Simulation summary

[RPBE//rev-vdW-DF2] MoOBr2 on (110)-oriented tetragonal MoSi2 with a mixed Mo/Si terminating layer (remark: the same calculation in rev-vdW-DF2 missed its lab check on binding energies): harmonic free energy of adsorption at 10 Pa (200 °C) = -1.40 eV, harmonic free energy of adsorption at 10 Pa (300 °C) = -1.08 eV, harmonic free energy of adsorption at 10 Pa (400 °C) = -0.77 eV
[r²SCAN with semicore states] amorphous GaZnO_x (Ga/Zn = 5/1), Ga atom (bonded to 4 O at 1.77 to 1.88 Å) (the lower in coupling of 2 such), pristine, quenched model 2 (remark: such values missed their lab check; a learned potential made the glass; the sign means little, as η is near 1): quadrupole coupling C_Q of ⁷¹Ga = -26.1 MHz
[scalar-relativistic MP2] pair of neutral Xe and Au atoms in vacuum, lowest-energy electronic solution found, vs. two non-interacting atoms (remark: not checked against measurements): interaction energy (2 Å apart) = 4.552 eV, interaction energy (2.2 Å apart) = 1.697 eV, interaction energy (2.4 Å apart) = 0.568 eV, interaction energy (2.6 Å apart) = 0.151 eV, interaction energy (2.8 Å apart) = 0.001 eV
[r²SCAN+rVV10] polar orthorhombic (Pca21) ZrO2 with Gd on 6.25% of the cation sites and compensating vacancies on 1.56% of the O sites, uniform switching through the tetragonal structure, (111) film, ε_biax = -1%, one quasirandom Zr30Gd2O63 cell (remark: not checked against measurements): switching barrier = 31.2 meV per formula unit, energy of the reversed state relative to the start, with the dopants left in place = 18.8 meV per formula unit, spontaneous polarization (half the charge switched along c) = 49.1 μC/cm², spontaneous polarization (normal to the film) = 28.9 μC/cm²
[r2SCAN] amorphous InZnO_x (In/Zn = 1/5), O atom (bonded to 4 Zn; 3.89 Å from the defect) at interstitial H (charge -1; as H on metal; nearest metals Zn at 1.6 Å, Zn at 1.7 Å, Zn at 2.4 Å, Zn at 2.6 Å and Zn at 3.1 Å) (remark: not checked against measurements; a learned potential made the glass; usually not the lowest form at this charge; without the cell's charged background, about 0.2 eV higher per unit of positive charge; with the core hole its sign may differ): initial-state O 1s binding-energy shift (relative to its element's mean in the defect-free film) = -0.34 eV, initial-state O 1s binding-energy shift (relative to the same atom without the defect) = -0.23 eV
[ωB97X-D3(BJ)] gaseous RuCl(CO)4⁻, singlet, anion of: tetracarbonylchlororuthenium: largest C-Ru-Cl angle = 180 degrees
[r²SCAN+rVV10//rev-vdW-DF2] the reaction Ti(N(CH3)2)2Cl2* + Al* → Ti(N(CH3)2)2Cl* + AlCl* on Al-terminated γ-TiAl(110) (remark: this method puts whole depositions too far uphill; the slab's lower magnetic state isn't used): reaction energy (each species adsorbed separately) = -0.71 eV
[DD-PBE0 on HSE06 geometries] wurtzite AlN (P63mc), vacancy of Al, charge -2, spin 1/2, about Cs symmetry, nucleus: Al with 4 N at 1.87 to 1.90 Å, 1.87 Å from the atom with the most spin, mean of 2 alike (remark: the isotropic part lacks core polarization): isotropic ²⁷Al hyperfine coupling a = -29.0 MHz, axial ²⁷Al hyperfine coupling b (A∥ = a + 2b) = 1.19 MHz
[HISS] F on O's site in amorphous In-Ga oxide (In:Ga = 1:2), at an O site originally bonded to Ga at 1.88 Å, Ga at 1.91 Å, Ga at 1.95 Å, Fermi level at the conduction band minimum, against ½F2 and ½O2 (remark: a learned potential made the glass; not checked against measurements; one site in one model): formation energy (charge +1) = -0.03 eV, formation energy (charge -1) = 0.94 eV
[r2SCAN] H at an interstitial site in amorphous In-Ga-Zn oxide (In:Ga:Zn = 2:3:1 at. ratio), total charge +1, hydroxyl O with neighbours Ga (1.91 Å) and In (2.37 Å), 2.01 Å between H and the next O (remark: a learned potential made the glass; this method's wavenumbers just missed their lab check): harmonic O-H stretch wavenumber = 3561 cm-1, O-H bond length = 0.974 Å, Bader charge of H = 0.58 e
[r²SCAN+rVV10] a 3-atom Mo cluster on bare bixbyite In2O3(111), lowest form found, including any reaction with the surface (remark: it reacts with the surface, and a lower structure may well be missing): shortest Mo-Mo distance within the cluster = 2.50 Å, shortest distance to a surface O atom = 1.78 Å, net Bader charge on the cluster = 4.30 e, net Hirshfeld spin moment on the cluster = 0.2 μB, adhesion energy against the free cluster frozen in this shape (positive if bound) = 10.94 eV
[HSE06] aluminum antimonide (F-43m, no. 216), interstitial Cr (remark: a lower state may be missing; the guest may have taken a host atom's site; spin-orbit coupling matters here, and is left out; less sure for a partly filled d or f shell; this method missed its lab check): transition level above valence band (+1/-1) = 1.55 eV, transition level below conduction band (+1/-1) = 0.20 eV
[rev-vdW-DF2] sublimation Ti2(C3H9NSi)2(C5H4Me)2Cl2(s) → Ti2(C3H9NSi)2(C5H4Me)2Cl2(g) (C3H9NSi has SMILES C[Si](C)(C)[N-2]), crystalline molecular solid, P-421c symmetry, primitive-cell Z = 4 (remark: this method missed its lab check on differences between like compounds; this functional's sublimation energies depend on the pseudopotentials): static sublimation energy (no vibrations) = 146.1 kJ/mol, sublimation enthalpy at 298 K (estimated as the static energy minus 2RT) = 141.2 kJ/mol, energy to separate the crystal into unrelaxed molecules = 158.6 kJ/mol, energy change of a free molecule on relaxing from its shape in the crystal = -12.4 kJ/mol
[DD-PBE0 on HSE06 geometries] β-silicon nitride, Pt incorporated on the Si sublattice, charge +1, spin 1/2, about Cs symmetry, nucleus: Pt with 4 N at 1.84 to 2.00 Å, part of the defect and with the most spin (remark: transition-metal guests' couplings missed their lab check; much of the isotropic part may be the PAW potential's error; the orbital term is left out, and may be large): isotropic ¹⁹⁵Pt hyperfine coupling a = -782 MHz
[PBEsol] cluster of 2 Nb atoms on Cu(111), putative global minimum, unreacted with the surface (remark: the same calculation in r2SCAN+rVV10 missed its lab check; the program warned about an electronic state): binding energy per atom against free atoms (positive if bound) = 5.47 eV
[r²SCAN+rVV10] polar orthorhombic (Pca21) ZrO2 with B on 12.5% of the cation sites and compensating vacancies on 3.12% of the O sites, σ = 0, Zr28B4O62 SQS (one configuration), homogeneous P reversal through Pbcm, O anions traversing the metal planes (remark: the polar phase is strongly distorted): volume per cation site (at the transition state) = 33.37 Å³, calculated band gap (at the transition state) = 3.89 eV
[rev-vdW-DF2] C substituting for one Si atom at a depth of 4.1 Å in Si-terminated NbSi2(10-12): height of C above the clean surface's top atoms = -4.12 Å, displacement of C from the lattice site = 0.23 Å, distance from C to the nearest Nb = 2.27 Å, distance from C to the nearest Si = 2.53 Å, Bader charge of C = -1.11 e, largest displacement of a host atom = 0.33 Å
[HSE06] oxygen-vacancy–hydrogen complex near the amorphous SiO2/amorphous InGaZnO4 interface (model no. 2), 1.2 angstroms inside the InGaZnO4 (amorphous) from interface 1 (remark: one site in one model; one charge is only metastable; the glass itself may hold the carrier; the passivant doesn't stay bonded at the defect; the defect moves or rebonds away from this site; an unsure charge correction; its depth differs with its charge; this method missed its lab check): transition level above valence band of amorphous InGaZnO4 (+3/+1) = 3.19 eV
[HISS] low-density amorphous InGaZnO4 (4.75 g/cm³) with an O vacancy, E_F at the CBM, referenced to ½O2 (remark: a learned potential made the glass; not checked against measurements): standard deviation over samples of the formation energy at the most stable site (charge +2) = 0.15 eV, standard deviation over samples of the formation energy at the most stable site (charge 0) = 0.11 eV
[harmonic transition-state theory on RPBE//rev-vdW-DF2] bond scission of adsorbed MoOBr2 that gives MoBr2* and O* on molybdenum (321) (remark: further bonds break past the saddle): log10 of the backward rate constant in s⁻¹ (300 °C, per site at unit coverages) = 5.6
[ωB97M-V//r²SCAN+rVV10] non-crystalline HfO2 with 6.7 F atoms per square nanometre, reaction Hf* + 4 F* + 4 Zn(C2H5)2(g) → Hf vacancy + Hf(C2H5)4(g) + 4 ZnF(C2H5)(g) at a top Hf atom (originally bonded to 5 F and 1 O), 1.19 nm² slab cell (remark: r2SCAN+rVV10 missed its lab check on which materials etch; one patch of a glass that a learned potential made; the surface is metastable, as it has a lower form): overall reaction energy per atom removed = 9.39 eV
[ωB97M(2)//PBE0-D3(BJ)] gas-phase reaction As(OiPr)3 → AsH(OiPr)2 + Me2CO (remark: not checked against measurements): reaction enthalpy at 298 K = 99.0 kJ/mol
[r²SCAN ΔSCF] amorphous SiO2 capacitor with Mo(110) electrodes and 1.8 excess O atoms per nm², mean line of the regular O atoms 3 to 5.5 Å from the metal in the amorphous SiO2 in a stack (remark: one small model of the interface; the stack has a lower, rebuilt form; the oxide's binding energies are probably too high): core-level O 1s binding energy (from the Fermi level, calibrated to one measured line) = 532.41 eV
[HSE06] interstitial H in amorphous In-Zn oxide (In:Zn = 1:1), mean over sites (remark: a learned potential made the glass; not checked against measurements): lowest single-hop barrier (charge +1, the proton moves to another O) = 0.71 eV
[PBEsol] LaCu2Ge2 (I4/mmm), r2SCAN structure: ballistic conductance per area (across the (001) plane) = 0.518 ×10¹⁵ S/m², ballistic conductance per area (across the (100) plane) = 0.463 ×10¹⁵ S/m², ballistic conductance per area (across the (110) plane) = 0.445 ×10¹⁵ S/m², ballistic conductance per area (across the (101) plane) = 0.480 ×10¹⁵ S/m², ballistic conductance per area (across the (111) plane) = 0.458 ×10¹⁵ S/m²
[LAK with a full core hole on r²SCAN geometries] amorphous InGaO_x (In/Ga = 1/1), O atom (neighbours Ga at 1.86 Å (which has 5 O), Ga at 1.88 Å (6 O), In at 2.07 Å (4 O); 3.52 Å from the defect) at an O vacancy (charge 0; the missing O was bonded to 1 In and 3 Ga; nearest metals In at 1.5 Å, Ga at 1.6 Å, Ga at 2.7 Å, Ga at 2.7 Å and Ga at 3.1 Å), 1 eV broadening, energies calibrated against the measured ZnO peak (remark: such values missed their lab check; a learned potential made the glass; includes a lasting rearrangement of the glass): onset of the O K-edge absorption (where the cross-section reaches 0.25 Mb) = 532.33 eV, centroid of the O K-edge absorption (over 528 to 548 eV) = 539.23 eV, peak energy of the O K-edge absorption (1st of 4 peaks) = 533.9 eV, peak energy of the O K-edge absorption (2nd of 4 peaks) = 535.3 eV, peak energy of the O K-edge absorption (3rd of 4 peaks) = 539.2 eV, peak energy of the O K-edge absorption (4th of 4 peaks) = 541.9 eV
[harmonic transition-state theory on optB88-vdW//rev-vdW-DF2] Ta(HN(CH3)2)(NH)(ad) → Ta(NH)(ad) + HN(CH3)2(ad) (ε-TaN(10-11) slab, N termination) (remark: the same calculation in rev-vdW-DF2 missed its lab check on barriers; the barrier may be too low, as DFT didn't follow the whole path; the barrier may be far too high, as the path may not begin at the reactant's lowest pose): log10 of the forward rate constant in s⁻¹ (200 °C) = 0.9, log10 of the forward rate constant in s⁻¹ (300 °C) = 3.0, log10 of the forward rate constant in s⁻¹ (400 °C) = 4.5, log10 of the backward rate constant in s⁻¹ (300 °C, per site at unit coverages) = 0.9
[CCSD(T)//ωB97X-D3(BJ)] the gas-phase dissociation SnMe(NH2)2 → Sn(NH2)2 + CH3 (remark: not checked against measurements): bond dissociation energy at 0 K = 0.82 eV
[RPBE//r²SCAN+rVV10] Si(100)-(2×1), NH2 + H on every dimer, non-alternating (all NH2 on the same side of the dimer row), reaction N-H* + HfCl4 → N-HfCl3* + HCl (first ligand exchange), in-plane supercell area 1.18 nm² (remark: not checked against measurements): adsorption energy before reaction (negative if bound) = -0.27 eV, reaction energy (from the separated reactants to the separated products) = 0.99 eV, reaction energy (from the separated reactants to the separated products, at the best site found) = 0.97 eV, reaction energy (from the separated reactants to the adsorbed products, before desorption) = 0.55 eV, desorption energy of the gaseous product = 0.44 eV
[ωB97M-V//ωB97X-D3(BJ)] gaseous SiOCl(OH), name: chloro(hydroxo)oxosilicon: Si 3s share of the extra electron's orbital in the relaxed anion = 28 %, Si 3p share of the extra electron's orbital in the relaxed anion = 25 %, O 2p share of the extra electron's orbital in the relaxed anion = 23 %, Cl 3p share of the extra electron's orbital in the relaxed anion = 11 %, share of the extra electron's orbital in the relaxed anion that lies outside the free atoms' occupied shells = 10 %, root-mean-square radius of the extra electron's orbital in the relaxed anion = 1.9 Å
[r²SCAN ΔSCF on r²SCAN+rVV10 geometries] RuAl(110) (clean surface), N atom (bonded to 2 C and Ti; N-C 1.43 to 1.44 Å, N-Ti 1.95 Å) of intact adsorbed Ti(NMe2)4, at a coverage of 1.00/nm² (remark: its lab check passed, but had no case like this): core-level N 1s binding energy (from the Fermi level, calibrated to one measured line) = 398.12 eV
[PBEsol + transition-state theory with r²SCAN vibrations] calcium monosilicide (Cmcm, no. 63), vacant Ca site (remark: the same calculation in r2SCAN missed its lab check on diffusion in compounds): log10 of the defect's own diffusion coefficient in cm²/s at 300 °C (along b) = -12.0